DFT results

trigonal Sn2SSe2Te [P-3m1, #164], on the lattice of Mo2SSe2Te
functional: PBE+D3(BJ)
mean distance to the nearest neighbour: 2.699 Å
mean distance from the Sn site to its 6 nearest neighbours: 2.822 Å